Simulation summary

formula & space group & system & method & result \\
\hline
Cd5TeSe4 & P3m1 & - & r2SCANh & magnetization M 0.00 Bohr magnetons per atom \\
cadmium zinc telluride CdZn2Te3 & Imm2 & (010) surface & DFT-r2SCAN & IP 5.45 eV \\
terbium palladium germanide TbPd2Ge2 & I4/mmm & (103) surface & DFT-r2SCAN & E_ads(H) from r2SCAN -0.03 eV; energy of adsorption of CO (r²SCAN meta-GGA) -0.783 eV; E_ads(H) − E_ads(CO) (r²SCAN) 0.75 eV \\
lanthanum gold antimonide La3Au3Sb4 & I-43d & (100) surface & DFT-r2SCAN & surface energy σ 0.97 J/m² \\